Calculated properties

Q: What does HSE give for monoclinic In2MgS3Se in C2/m?
A: The calculated band gap is 1.6 eV.

Task: estimate the HSE result for tetragonal GeHgK2S4 in I-42m.
Answer: calculated band gap 3.2 eV

Q: What does HSEsol give for triclinic AgBiLa12Mg5O36Pt5 in P-1?
A: The calculated band gap is 2.9 eV.

Q: What does HSE give for rhombohedral B14Bi7Fe6LaO42 in R-3?
A: The calculated band gap is 3.2 eV.

Q: What does r2SCAN+rVV10 give for orthorhombic BiLiSr4Te3 in Pmmn?
A: The calculated band gap is 1.5 eV.

Task: estimate the r²SCAN result for CsSc21B24Sb6N6 in P-62m.
Answer: calculated band gap 0.0 eV

Q: What does HSEsol give for monoclinic BCuMg30Se32 in Cm?
A: The calculated band gap is 2.5 eV.

Task: estimate the HSE result for cubic BaSnO3 in Pm-3m.
Answer: calculated band gap 2.5 eV
When it is measured, the band gap is 3.0 eV (perovskite, approximate).

Q: What does r²SCAN give for orthorhombic AuHf4Pd in Cmmm?
A: The calculated band gap is 0.0 eV.

Task: estimate the HSEsol result for monoclinic CuInO8W2 in C2/c.
Answer: calculated band gap 2.0 eV

Q: What does HSE give for tetragonal Ba3F3Hf3O8Rb in P4/nmm?
A: The calculated band gap is 5.0 eV.

Q: What does r²SCAN give for tetragonal ordered WGe0.25Si1.75 in P4mm?
A: The calculated band gap is 0.0 eV.

Q: What does HSE give for orthorhombic Hf2N2Po in Immm?
A: The calculated band gap is 0.8 eV.

Q: What does HSE give for triclinic HfSe12TcTiZr3 in P1?
A: The calculated band gap is 0.7 eV.

Q: What does DD-r2SCANH with spin-orbit coupling give for pyrochlore yttrium dititanate in Fd-3m?
A: The calculated band gap is 5.0 eV.

Q: What does HSE give for monoclinic Be4HfN4 in P2/c?
A: The calculated band gap is 3.3 eV.

Task: estimate the HSE result for Cd3SiO5 in P42/mcm.
Answer: calculated band gap 1.6 eV

Task: estimate the HSE result for triclinic CuIn4Nb5O20 in P-1.
Answer: calculated band gap 2.0 eV

Q: What does r2SCAN+rVV10 give for CsDyMgSe3 in Cmcm (remark: 4f levels left out)?
A: The calculated band gap is 2.8 eV.

Q: What does PBE0 give for monoclinic Ba3KNa5O6 in P2_1/m?
A: The calculated band gap is 4.7 eV.

Q: What does r²SCAN give for orthorhombic Hf2O9Ta2 in Ima2?
A: The calculated band gap is 3.1 eV.

Task: estimate the HSE result for SbO2(OH)·H2O in P21.
Answer: calculated band gap 4.3 eV

Q: What does HSE give for orthorhombic Gd3O7Sb in Cmcm?
A: The calculated band gap is 4.6 eV.

Q: What does HSE give for monoclinic Na2Si4O9 (sodium tetrasilicate) in P2_1/c?
A: The calculated band gap is 6.7 eV.